Computed values

Crystal  Symmetry  Case  experiment  Functional  Conduction band minimum below the vacuum level [eV]
Sr2ScSbO6  P21/c  (10-1) surface, ending in O over O and O, from the bulk band edges  -  r2SCAN meta-GGA  2.15
wurtzite ZnS  P63mc  (10-10) surface, ending in ZnS over ZnS, from the bulk band edges  ZnS (cubic, F-43m): electron affinity = 3.9 eV (298 K)  HSE06 hybrid DFT  3.35
Cu2ZnSnS4  Pmn21  (110) surface, ending in S over Zn, from the bulk band edges  -  HSE06 hybrid DFT  4.29
LaCuTeSe  P2<sub>1</sub>/c, no. 14  (11-1)-oriented surface, outermost layer Te, subsurface Cu, from the bulk band edges  -  r2SCAN+rVV10  4.14
Sr<sub>3</sub>BiP  Pnma, no. 62  (010)-oriented surface, outermost layer half a layer of SrBi, subsurface Sr, from the bulk band edges  -  r2SCAN+rVV10  2.72
Sr<sub>4</sub>OCl<sub>6</sub>  P6<sub>3</sub>mc, no. 186  (10-10)-oriented surface, outermost layer Cl, subsurface 2 Cl, from the bulk band edges  -  HSE06 hybrid DFT  1.23
beta-Mg2P2O7  C2/m  (010) surface, ending in Mg over 2 O, from the bulk band edges  -  r2SCAN meta-GGA  0.52
Sr<sub>3</sub>(BO<sub>3</sub>)As  P6<sub>3</sub>/mmc, no. 194  (10-13)-oriented surface, outermost layer half a layer of As, subsurface SrO<sub>3</sub>, from the bulk band edges  -  HSE06 hybrid DFT  1.52
wurtzite ZnO  P63mc  (21-30) surface, ending in ZnO over ZnO, from the bulk band edges  ZnO (P63mc): electron affinity = 4.35 eV (approximate)  r2SCAN meta-GGA  4.98
ordered GeSe<sub>1.5</sub>S<sub>0.5</sub>  Cm, no. 8  (20-1)-oriented surface, outermost layer Se, subsurface S, from the bulk band edges  -  r2SCAN+rVV10  4.73
SrY<sub>2</sub>RhO<sub>6</sub>  P2<sub>1</sub>/c, no. 14  (11-1)-oriented surface, outermost layer O, subsurface Y<sub>2</sub>O and O, from the bulk band edges  -  HSE06 hybrid DFT  2.25
Cs<sub>3</sub>NaPt<sub>2</sub>(CN)<sub>8</sub>·3H<sub>2</sub>O  C2/c, no. 15  (11-1)-oriented surface, outermost layer H, subsurface N<sub>2</sub>H, from the bulk band edges  -  r2SCAN+rVV10  3.93
monoclinic RuP<sub>4</sub>  -  (010)-oriented surface, outermost layer P, subsurface P and Ru, from the bulk band edges  -  r2SCAN meta-GGA  4.48
MgWO<sub>4</sub>  P2/c, no. 13  (22-1)-oriented surface, outermost layer 0.5 O (out of MgWO<sub>4</sub>), subsurface MgWO<sub>3.5</sub> (out of MgWO<sub>4</sub>) and MgWO<sub>4</sub>, from the bulk band edges  -  r2SCAN meta-GGA  5.05
Lu<sub>2</sub>Si<sub>2</sub>O<sub>7</sub>  P4<sub>3</sub>2<sub>1</sub>2, no. 96  (101)-oriented surface, outermost layer O, subsurface O, from the bulk band edges  -  HSE06 hybrid DFT  1.44
kotoite-type Mn<sub>3</sub>(BO<sub>3</sub>)<sub>2</sub>  -  (011)-oriented surface, outermost layer O, subsurface MnO, from the bulk band edges  -  HSE06 hybrid DFT  1.57